| compound | symmetry | functional | longitudinal sound speed in the polycrystalline material [km/s] | aggregate shear-wave velocity VS [km/s] | ΘD (elastic) [K] | experiment |
|---|---|---|---|---|---|---|
| NbMo | Imma | r2SCAN meta-GGA | 5.941 | 2.933 | 383.4 | Nb0.5Mo0.5 (alloy, bcc, Im-3m): Debye temperature 380 K (calorimetric) |
| MgHf2Pt2 | Immm | DFT (PBEsol) | 4.071 | 1.963 | 249.1 | - |
| Rb2NaCaF6 | Fm-3m | HSE06 hybrid DFT | 3.671 | 1.558 | 200.3 | - |
| WVSiGe3 | Amm2 | DFT (PBEsol) | 6.280 | 3.906 | 529.2 | - |